Computed values

[LAK on r2SCAN geometries] amorphous InZnO_x (In/Zn = 1/5), O atom (of a hydroxyl; neighbours Zn at 1.95 Å (which has 4 O), Zn at 2.07 Å (4 O), Zn at 2.17 Å (4 O); H at 1.011 Å; 1.01 Å from the defect) at interstitial H (charge +1; as a hydroxyl; nearest metals Zn at 2.3 Å, Zn at 2.4 Å, Zn at 2.8 Å, Zn at 2.8 Å and Zn at 2.8 Å) (remark: such values missed their lab check; a learned potential made the glass): nuclear quadrupole coupling constant C_Q of ¹⁷O = -4.17 MHz, quadrupole asymmetry parameter η = 0.50